DFT results

HSE06+rVV10 on r2SCAN+rVV10 geometries gives lone molybdenum atom on a free-standing one-layer 1T-HfS2 membrane with one missing S atom in the top face (remark: not checked against measurements; assumes that the spin changes freely) an activation energy for passing through the sheet from above, starting from the landing site of 2.71 eV and an E_a for penetration of the sheet from below, from the landing site of 3.18 eV.